Calculated properties

| compound | system | theory | remark | energy of mixing from HfSeTe and HfSTe as such sheets [meV/atom] |
|---|---|---|---|---|
| Hf4S3SeTe4 | atomically thin sheet | PBE | doubtful: the cell and its end members may not have kept one structure | -0.899 |
| Hf4SSe3Te4 | atomically thin sheet | WC | doubtful: it includes the strain energy of another functional's geometry | -0.548 |